potassium palladium telluride KPd2Te2 in No. 139 by DFT (PBEsol) => magnetic moment per atom 0.00 μ_B/atom
palladium boride Pd5B2 in No. 15 by r2SCAN meta-GGA => magnetic moment per atom 0.00 μ_B/atom
barium tetraborate (BaB4O7) in No. 155 by r2SCAN meta-GGA => magnetic moment per atom 0.00 μ_B/atom
aluminum titanium tantalum oxide AlTiTaO6 in No. 7 by BEEF-vdW => magnetic moment per atom 0.00 μ_B/atom
dysprosium rhenium oxide Dy6ReO12 in No. 14 by DFT (PBEsol) (remark: 4f moments left out; the magnetic order is undecided) => magnetic moment per atom 0.05 μ_B/atom
AgGaSi2As4 in I-42m by r2SCAN meta-GGA => magnetic moment per atom 0.00 μ_B/atom
Er2VO5 in Pnma by r2SCAN+U (remark: 4f moments left out) => magnetic moment per atom 0.00 μ_B/atom
neodymium lutetium gallium oxide Nd2LuGa5O12 in No. 122 by r2SCAN meta-GGA (remark: 4f moments left out) => magnetic moment per atom 0.00 μ_B/atom
silver copper cobalt oxide AgCuCo2O4 in No. 166 by r2SCAN+U => magnetic moment per atom 0.00 μ_B/atom
Ni5SiO8 in No. 216 by r2SCAN+U => magnetic moment per atom 0.29 μ_B/atom
La6CuCd2 intermetallic in No. 189 by DFT (PBEsol) => magnetic moment per atom 0.00 μ_B/atom
Hf3CN in No. 148 by r2SCAN meta-GGA => magnetic moment per atom 0.00 μ_B/atom
potassium chromium trifluoride (KCrF3) in No. 62 by r2SCAN meta-GGA => magnetic moment per atom 0.00 μ_B/atom
Be5Ge2N6 in No. 21 by HSE06 hybrid DFT => magnetic moment per atom 0.00 μ_B/atom
FeZn intermetallic in No. 123 by r2SCAN meta-GGA => magnetic moment per atom 1.26 μ_B/atom
MnBi in P63/mmc by r2SCAN meta-GGA => magnetic moment per atom 2.02 μ_B/atom; vs lab value: MnBi (NiAs type, P63/mmc): saturation moment per atom = 1.98 μB (annealed above 200 C)